With PBEsol on r2SCAN+rVV10 geometries, we obtain for a freestanding 6-cation-layer (-201) slab cleaved from bulk C2/m β-Ga2O3 (12.2 × 3.0 × 5.8 Å cell setting, 2×1 lateral supercell, uptake of 2 NH3 per 45 Å² of each surface) (remark: not checked against measurements; sensitive to the arrangement of H) a magnitude of the difference between its faces' vacuum levels of 0.01 eV. With r2SCAN on r2SCAN+rVV10 geometries, we obtain for a free-standing (100)-oriented anatase TiO2 film (I41/amd, 8 cation layers thick) (2 by 1 cell, each surface having taken up 4 HCl for every 72 Å²) (remark: not checked against measurements; sensitive to the arrangement of H) a magnitude of the difference between its faces' vacuum levels of 0.01 eV. With r2SCAN+rVV10, we obtain for an m-HfO2 (111) slab in vacuum (P21/c, 3 cation layers) (double-sided H2O adsorption, 4 per side per 49 Å² cell) (remark: not checked against measurements; sensitive to the arrangement of H) a magnitude of the difference between its faces' vacuum levels of 0.00 eV and a change in ionisation energy from the bare film (from the bulk band edge, mean of both faces) of -1.09 eV. With LDA on r2SCAN+rVV10 geometries, we obtain for an m-Hf0.5Zr0.5O2 (111) slab in vacuum (P21/c, 5 cation layers) (alternating planes of hafnium and zirconium, uptake of 4 H2O per 49 Å² cell on each face) (remark: not checked against measurements; sensitive to the arrangement of H) a magnitude of the difference between its faces' vacuum levels of 0.11 eV. Calculations on an m-ZrO2 (100) slab in vacuum (P21/c, 6 cation layers) (double-sided HF adsorption, 2 per side per 28 Å² cell) with r2SCAN+rVV10 (remark: not checked against measurements; sensitive to the arrangement of H) yield a magnitude of the difference between its faces' vacuum levels of 0.00 eV and a change in ionisation energy from the bare film (from the bulk band edge, mean of both faces) of 0.15 eV. With LDA on r2SCAN+rVV10 geometries, we obtain for a free-standing (10-10) film of 6 cation layers cut from wurtzite (P63mc) ZnO (2×1 cell, with 1 H2O taken up on each face per 34 Å² cell) (remark: not checked against measurements; sensitive to the arrangement of H) a magnitude of the difference between its faces' vacuum levels of 0.01 eV.